DFT (r2SCAN) gives the neutral tin vacancy (VSn) (site 1 of 5) in triclinic Sn5Ge6Si5 (space group P1) (32-atom cell, from the pure elements) (remark: doubtful) a defect formation energy of 2.46 eV.

DFT (r2SCAN) gives a (001)-oriented A15 molybdenum surface (8.1 Å film) a work function of 4.21 eV. Experiment gives Mo (Im-3m) a work function of 4.4 eV (single crystal, (001) face).

DFT (PBEsol) predicts that a (110)-oriented tetragonal La4CaTe5 surface (space group I4/mmm) (12.7 Å film) has a work function of 2.99 eV.

r2SCAN+SOC predicts that a (110)-oriented tetragonal InAu5Ca4 surface (space group P4/mmm) (10.1 Å film) has a work function of 3.07 eV.

HSEsol gives a (100)-oriented orthorhombic Cd2STe surface (space group Pmn21) (10.9 Å film) a theoretical band gap of 2.18 eV.

DFT (PBEsol) gives a (100)-oriented monoclinic AlAu8Pd2 surface (space group C2/m) (13.8 Å film) a theoretical band gap of 0.00 eV.

DFT (r2SCAN) gives tetragonal PdPt2Co (space group P4/mmm) a density of states within about 0.2 eV of the Fermi level of 0.816 states/eV per atom, a mean Fermi velocity of 4.879 10⁵ m/s, a spin polarisation near the Fermi level of -46.63 % and a largest spin moment on one atom of 2.247 μB.

DFT (r2SCAN) predicts that sulfur substituting for selenium (SSe) in tetragonal ZnPd5Se (space group P4/mmm) (1 in 4) has a lattice constant a of 3.949 Å, a lattice constant c of 6.937 Å, a mean distance from the doped site to its 8 nearest neighbours of 2.483 Å and a change in volume per atom of -1.145 %.